Computed values

compound & case & theory & remark & result \\
\hline
bare Ta(110) surface & ordered monolayer of the phosphonic acid C6H7O3P (R-PO(OH)2 → RPO3H* + ½ H2, R = phenyl), 3.72 molecules per square nanometre, with 2 in the computational cell & r²SCAN+rVV10 on rev-vdW-DF2 geometries & not checked against measurements & reaction energy per molecule (from the uncoated surface and the gas, negative if favourable) -3.63 eV; work function of the uncoated surface 5.00 eV \\
the gas-phase reaction GaCl2(OPh) → GaCl2 + OPh & - & a collision-limit estimate on ωB97M(2)//PBE0-D3(BJ) & not checked against measurements & log10 of an upper bound on the high-pressure rate constant in s⁻¹ (200 °C) -13.5; log10 of an upper bound on the high-pressure rate constant in s⁻¹ (300 °C) -7.8; log10 of an upper bound on the high-pressure rate constant in s⁻¹ (400 °C) -3.7 \\
hydroxylated monoclinic HfO2(-111), with 2.3 terminal OH, 2.3 bridging OH and 2.3 H2O per nm² & etch step HBr(g) → Br (on 1 Hf) + H (on 1 O) (HBr splitting its H-Br bond, starting over Hf and O), 1.31 nm² cell & rev-vdW-DF2//r²SCAN+rVV10 & not checked against measurements & reaction energy (from the separated reactants to the product) -1.36 eV; energy of the same dissociation (from the separated reactants to its lowest product found, which may be bonded otherwise than in the equation) -1.39 eV \\
dissociative ionization channel Ga(allyl)(g) + e⁻ → Ga⁺(g) + allyl(g) + 2 e⁻ & - & PBE0-D3(BJ)//ωB97X-D3(BJ) & not checked against measurements & thermochemical threshold energy at 0 K 8.27 eV \\